Simulation summary

In2O7Ti2 (111) in #12, terminated by O over O and In by DFT-r2SCAN => vertical relaxation of surface oxygen (negative towards the centre of the slab) -0.05 Å
indium(II) selenide (InSe) in #139, (110) surface, terminated by InSe over InSe by DFT-r2SCAN => vertical relaxation of surface indium (negative towards the centre of the slab) -0.20 Å, vertical relaxation of surface selenium (negative towards the centre of the slab) 0.03 Å
Sc4AgGaAl2 in R-3m, (10-11) surface, ending in half a plane of Ag over Sc by DFT-r2SCAN => vertical relaxation of surface silver (negative towards the centre of the slab) -0.20 Å
titanium oxide sulfate (TiO(SO4)) in #15, (010) surface, terminated by 2 O over 2 O and Ti by DFT-r2SCAN => vertical relaxation of surface oxygen (negative towards the centre of the slab) 0.13 Å
ilmenite-type MnO3Zn (10-14), terminated by O over 2 O by r2SCAN+U => vertical relaxation of surface oxygen (negative towards the centre of the slab) -0.06 Å
MgO6Ru2 (10-10) in #150, terminated by O over 2 O and MgRu by DFT-r2SCAN => vertical relaxation of surface oxygen (negative towards the centre of the slab) 0.02 Å
MgIn8 in I4/mmm, (301) surface, ending in MgIn8 over MgIn8 by DFT-r2SCAN => vertical relaxation of surface indium (negative towards the centre of the slab) -0.10 Å, vertical relaxation of surface magnesium (negative towards the centre of the slab) -0.28 Å
ZnMn3O7 in R-3, (01-15) surface, ending in O over O, Zn, O (out of MnO2), MnO (out of MnO2), Mn, O and MnO by r2SCAN+U => vertical relaxation of surface oxygen (negative towards the centre of the slab) -0.04 Å
Y2PtSn in P21/m, (10-1) surface, ending in Sn over Y by DFT-r2SCAN => vertical relaxation of surface tin (negative towards the centre of the slab) 0.01 Å
NaTl-type LiZn in Fd-3m, (110) surface, ending in LiZn over LiZn by DFT-r2SCAN => vertical relaxation of surface lithium (negative towards the centre of the slab) 0.10 Å, vertical relaxation of surface zinc (negative towards the centre of the slab) -0.20 Å
BaZn13 in Fm-3c, (110) surface, ending in Zn over 2 Zn by DFT-r2SCAN => vertical relaxation of surface zinc (negative towards the centre of the slab) -0.14 Å
Zr4NiN2 in Cmcm, (130) surface, ending in Ni over Zr by DFT-r2SCAN => vertical relaxation of surface nickel (negative towards the centre of the slab) -0.18 Å
molybdenum(IV) selenide (MoSe2) in #187, (0001) surface, terminated by Se over Mo by r2SCAN+rVV10 => vertical relaxation of surface selenium (negative towards the centre of the slab) 0.00 Å
AgAuF5 (01-1) in #2, terminated by F over F and AgAuF by DFT-r2SCAN => vertical relaxation of surface fluorine (negative towards the centre of the slab) 0.07 Å
ScNiGa2 in Cmcm, (001) surface, ending in Ga over ScNi by DFT-r2SCAN => vertical relaxation of surface gallium (negative towards the centre of the slab) -0.09 Å
Ca2O4Pd (110) in #55, terminated by Ca over O and O by DFT-r2SCAN => vertical relaxation of surface calcium (negative towards the centre of the slab) -0.30 Å